First-principles data

Formula & Space group & Method & Fractional change in magnetic moment per fractional change in volume & Hydrostatic bulk modulus [GPa] \\
\hline
Ti$_{6}$Pd$_{5}$Al & Immm & r²SCAN & 1.00 & 153 \\